Simulation summary

We ran HSE06 on a neutral S antisite on the Sb site (S_Sb) in La3Sb2S in P-3m1, #164 (24-atom cell) and found that its electronic density of states near the Fermi level (within about 0.4 eV) is 0.287 states/eV per atom.
We ran r²SCAN+rVV10 on Sr2Bi3 in Pnna and found that its electronic density of states near the Fermi level (within about 0.4 eV) is 0.280 states/eV per atom.